First-principles data

compound	symmetry	case	functional	remark	result
Re	P6₃/mmc	-	PBEsol on rescaled r²SCAN geometries	not checked against measurements	bulk ballistic G/A along [10-10] (T = 300 K) 1.16 ×10¹⁵ S/m²
TaC	Fm-3m	-	PBEsol on rescaled r²SCAN geometries	not checked against measurements	bulk ballistic G/A along [10-1] (T = 300 K) 1.08 ×10¹⁵ S/m²
TaSi₂	P6₂22	-	PBEsol on rescaled r²SCAN geometries	not checked against measurements	bulk ballistic G/A along [1-210] (T = 300 K) 0.374 ×10¹⁵ S/m²
Al₃Hf	I4/mmm	D022 structure	RPBE on rescaled r²SCAN geometries	not checked against measurements	bulk ballistic G/A along [1-10] (T = 300 K) 0.454 ×10¹⁵ S/m²
OsSi	Pm-3m	-	PBEsol + non-self-consistent spin-orbit coupling on rescaled r²SCAN geometries	not checked against measurements	bulk ballistic G/A along [011] (T = 300 K) 0.342 ×10¹⁵ S/m²
Pd₂Al₃	P-3m1	-	r²SCAN	not checked against measurements	bulk ballistic G/A along [11-20] (T = 300 K) 0.538 ×10¹⁵ S/m²